Computed values

Q: What does rSCAN give for hexagonal rhenium diboride (space group No. 194)?
A: The density of electronic states g(E) within roughly 0.4 eV on either side of the Fermi level is 0.201 states/eV per atom.

Q: What does PBE give for CoHf2Pt3Si4 (space group No. 8)?
A: The calculated bandgap energy is 0.0 eV.